crystal	symmetry	case	theory	remark	result
TiCoGe2(100) slab	No. 129	9.2 Å thick film	DFT (LDA)	-	density of states within about 0.2 eV of the Fermi level 0.636 states/eV per atom
CoPt4Zn	No. 123	-	PBEsol+SOC	-	density of states within about 0.2 eV of the Fermi level 0.767 states/eV per atom; largest spin moment on one atom 1.896 μB; largest orbital moment on one atom, in size 0.064 μB
MoFe4	I4/m	(101) surface, 7.9 Å film	DFT (r2SCAN)	doubtful	density of states within about 0.2 eV of the Fermi level 0.631 states/eV per atom; spin polarisation near the Fermi level 1.62 %; largest spin moment on one atom 2.975 μB
CaNi2SiAs	I4mm	(100) surface, 4.0 Å film	DFT (r2SCAN)	-	density of states within about 0.2 eV of the Fermi level 0.684 states/eV per atom
Ta4W2Mo3	No. 164	-	GAM	-	density of states within about 0.2 eV of the Fermi level 0.759 states/eV per atom
PrAu2Si2	No. 139	-	DFT (r2SCAN)	-	density of states within about 0.2 eV of the Fermi level 0.503 states/eV per atom; spin polarisation near the Fermi level 46.87 %; largest spin moment on one atom 1.998 μB
Cs2NbCl4I2	I4/mmm	(100) surface, 3.9 Å film	DFT (r2SCAN)	-	density of states within about 0.2 eV of the Fermi level 1.480 states/eV per atom
Ti2Mo5	R-3m	(0001) surface, 12.7 Å film	DFT (r2SCAN)	-	density of states within about 0.2 eV of the Fermi level 0.862 states/eV per atom
K2AlF6(11-20) slab	No. 164	11.2 Å thick film	SG4	doubtful: a missing or small moment may come from starting with too little spin, or none	density of states within about 0.2 eV of the Fermi level 1.392 states/eV per atom
TaNi3	-	thin film exposing the (0001) face, ~13 Å thick	DFT (PBEsol)	-	density of states within about 0.2 eV of the Fermi level 0.429 states/eV per atom
V7Ru	I4/mmm	-	hybrid DFT (HSE06)	-	density of states within about 0.2 eV of the Fermi level 0.843 states/eV per atom
Sc3AuAl2	P4/mmm	(110) surface, 4.8 Å film	DFT (r2SCAN)	-	density of states within about 0.2 eV of the Fermi level 1.069 states/eV per atom